1. surface reaction MoF6(ads) + AlH2(ads) → MoF5(ads) + AlH2F(ads) on Mo(110): harmonic transition-state theory on r²SCAN+rVV10//rev-vdW-DF2 (remark: the same calculation in rev-vdW-DF2 missed its lab check on barriers; a lower path, on which other bonds change too, may exist; only an estimate, as no saddle converged) log10(k_rev/s⁻¹) at 300 °C, per site at unit coverages -11.7